clean Si(001)-2×1, strained by −3.0% in its plane, neutral Te atom on Si's site, 2.22 nm² cell
functional: rev-vdW-DF2//r2SCAN+rVV10
remark: r2SCAN+rVV10 missed its lab check; includes a rearrangement of the surface; its electronic state is in doubt; may include the trapping of the dopant's carrier
segregation energy from the ninth atomic layer to the third atomic layer (under a dimer row) (negative if favourable): -0.77 eV